Simulation summary

HSE gives the (10-1) facet of Mg3VO4 [P2/c, monoclinic] (top layer Mg3VO4, then Mg3VO4, from the bulk band edges) an ionization potential (IP) of 2.96 eV.
r²SCAN gives the (11-20) facet of ordered Ga0.5Al0.5F3 [R-3, rhombohedral] (top layer 2 F, then F, from the bulk band edges) an ionization potential (IP) of 12.52 eV.
HSE gives the (110) facet of ordered In1.75Ga0.25O3 [C2/c, monoclinic] (top layer InO3, then 2 In, from the bulk band edges) an ionization potential (IP) of 6.87 eV.
r²SCAN predicts that the (100) surface of BeP2O6 [C2221] (ending in half a plane of O over half a plane of P, 2 O, half a plane of O and Be2P, from the bulk band edges) has an ionization potential (IP) of 8.96 eV.
r²SCAN+U predicts that the (110) facet of Mg2NiTa2O8 [C2/c, monoclinic] (top layer O, then O, from the bulk band edges) has an ionization potential (IP) of 7.13 eV.
HSE gives the (001) facet of Zr2(PO4)2(SeO4) [Cc, monoclinic] (top layer ZrO, then O, from the bulk band edges) an ionization potential (IP) of 9.14 eV.
HSE gives the (100) surface of Cs4Re6(CN)4S9 [P-1] (ending in 2 N over 2 Cs, from the bulk band edges) an ionization potential (IP) of 4.79 eV.
r²SCAN+rVV10 gives the (101) facet of BeGeSb2 [I-42d, tetragonal] (top layer a half-occupied layer of Sb, then Be, from the bulk band edges) an ionization potential (IP) of 4.33 eV.
r²SCAN predicts that the (010) facet of orthorhombic perovskite PbZrO3 [Pbam, orthorhombic] (top layer 2 O, then O, from the bulk band edges) has an ionization potential (IP) of 5.46 eV.
HSE predicts that the (101) facet of KCuAlF6 [Pnma, orthorhombic] (top layer F, then Cu and K, from the bulk band edges) has an ionization potential (IP) of 8.30 eV.
HSE gives the (120) facet of wurtzstannite Cu2HgGeS4 (top layer Ge, then CuS, from the bulk band edges) an ionization potential (IP) of 5.85 eV.
r²SCAN predicts that the (131) surface of Ca5As4P4 [C2/m] (ending in P over As, from the bulk band edges) has an ionization potential (IP) of 4.44 eV.
r²SCAN gives the (111) facet of CuCdVO4 [Cmcm, orthorhombic] (top layer a half-occupied layer of Cd, then O, from the bulk band edges) an ionization potential (IP) of 5.03 eV.
r²SCAN predicts that the (001) facet of BeS [P42/mnm, tetragonal] (top layer BeS, then BeS, from the bulk band edges) has an ionization potential (IP) of 6.52 eV.
r²SCAN predicts that the (100) facet of enargite-type Cu3PSe4 (top layer Cu2Se2, then CuPSe2, from the bulk band edges) has an ionization potential (IP) of 5.54 eV.
r²SCAN gives the (001) facet of Be2Ge2AsP3 [C2, monoclinic] (top layer a half-occupied layer of As, then Be, from the bulk band edges) an ionization potential (IP) of 4.85 eV.